Computed values

Calculations on ordered MgSe0.5Te0.5 in #156 ([0001]–[1-100] shear strain: +6.75%) with DFT-PBEsol yield an energy relative to the unstrained structure of 4.568 meV atom⁻¹ and a shear stress component of 0.718 GPa.
Calculations on Fe1 Mn3 Ni2 in #123 (+3% (110) biaxial strain, out-of-plane dimension fixed) with SevenNet-l3i5 (machine-learned potential) (remark: doubtful: it relaxed to a cell whose proportions differ from the given one's by over 8%) yield an energy relative to the unstrained structure of 33.08 meV atom⁻¹ and an avg. in-plane stress (+ = tension) of 12.37 GPa.
With GFN1-xTB (tight binding), we obtain for Co2 Ni1 Ru1 Si8 in #123 (+3% (001) biaxial strain, out-of-plane dimension fixed) (remark: doubtful: it relaxed to a cell whose proportions differ from the given one's by over 8%) an energy relative to the unstrained structure of 23.00 meV atom⁻¹ and an avg. in-plane stress (+ = tension) of 7.498 GPa.
With DFT-PBEsol, we obtain for K2BaSrI6 in R3 (-0.5% biaxial strain in the (0001) plane) an energy relative to the unstrained structure of 0.117 meV atom⁻¹ and an avg. in-plane stress (+ = tension) of -0.077 GPa.
Calculations on As1 I6 Li2 Tl1 in #148 (+1% [0001] uniaxial strain) with DFT-PBEsol yield an energy relative to the unstrained structure of 0.146 meV atom⁻¹ and a tension-positive uniaxial stress of 0.130 GPa.
With MS-PBEl, we obtain for chalcopyrite MgSiP2 in I-42d (+1% uniaxial strain along [100]) an energy relative to the unstrained structure of 0.527 meV atom⁻¹ and a tension-positive uniaxial stress of 0.818 GPa.
With PET-MAD-S 1.6 (machine-learned potential), we obtain for ordered Mg0.2Cd0.8S in #160 (biaxial ε_∥ = -1.2%, (11-20) plane) an energy relative to the unstrained structure of 1.933 meV atom⁻¹ and an avg. in-plane stress (+ = tension) of -1.004 GPa.
Calculations on Pt1 Ru1 Sc2 in #123 (+3% (100) biaxial strain, out-of-plane dimension fixed) with PET-OMAD-S (machine-learned potential) yield an energy relative to the unstrained structure of 28.21 meV atom⁻¹ and an avg. in-plane stress (+ = tension) of 8.588 GPa.
With DFT-r2SCAN, we obtain for Cd1 F4 Rb2 in #139 (+1.6% (001) biaxial strain, out-of-plane dimension fixed) an energy relative to the unstrained structure of 3.018 meV atom⁻¹ and an avg. in-plane stress (+ = tension) of 1.494 GPa.
Calculations on hexagonal diamond Si in #194 (+2% (11-20) biaxial strain, out-of-plane dimension fixed) with DFT (LDA) yield an energy relative to the unstrained structure of 11.28 meV atom⁻¹ and an avg. in-plane stress (+ = tension) of 4.460 GPa.
With LAK, we obtain for cubic Si3N4 (+0.8% [001] uniaxial strain) an energy relative to the unstrained structure of 0.743 meV atom⁻¹ and a tension-positive uniaxial stress of 3.659 GPa.
Calculations on hexagonal delafossite YCuO2 (ε = +1.6% along [0001], all other strain components zero) with DFT-PBEsol yield an energy relative to the unstrained structure of 3.388 meV atom⁻¹ and a tension-positive uniaxial stress of 4.464 GPa.
Calculations on AgCd2GaTe4 in I-42m (-0.5% biaxial strain in the (001) plane) with DFT-PBEsol yield an energy relative to the unstrained structure of 0.226 meV atom⁻¹ and an avg. in-plane stress (+ = tension) of -0.229 GPa.
Calculations on SiO2 in C2221 (+1.5% uniaxial strain along [001]) with r²SCAN+D3(BJ) yield an energy relative to the unstrained structure of 0.582 meV atom⁻¹ and a tension-positive uniaxial stress of 0.821 GPa.
Calculations on Ba2 Pb1 S1 Se3 Sn1 in #6 (+2% [001] uniaxial strain) with DFT-PBEsol yield an energy relative to the unstrained structure of 0.763 meV atom⁻¹ and a tension-positive uniaxial stress of 0.359 GPa.
With r²SCAN+SOC, we obtain for Ga1 In2 N5 Y2 in #166 (-2.25% (10-10) biaxial strain, out-of-plane dimension fixed) an energy relative to the unstrained structure of 18.24 meV atom⁻¹ and an avg. in-plane stress (+ = tension) of -10.78 GPa.